Simulation summary

* Fe6CoPd in #38: DFT (PBE) density of states within about 0.2 eV of the Fermi level 0.760 states/eV per atom, spin polarisation near the Fermi level -50.20 %, largest spin moment on one atom 2.708 μB
* Bi3Sb in #8: DFT (PBE) (remark: doubtful) density of states within about 0.2 eV of the Fermi level 0.090 states/eV per atom
* NbSTe in #164: PBE+D3(BJ) density of states within about 0.2 eV of the Fermi level 0.613 states/eV per atom
* TiTaMo2 in #123: DFT (PBE) density of states within about 0.2 eV of the Fermi level 1.195 states/eV per atom, mean Fermi velocity 4.656 10⁵ m/s